First-principles data

formula, symmetry, method, remark, energy relative to the Pmm2 structure [meV/atom]
PZT 50/50, #160, r2SCAN+rVV10, doubtful: it includes the strain energy of another functional's geometry, -4.82
Sn2SSe, P4/mmm, PW91, doubtful: it includes the strain energy of another functional's geometry, 3.06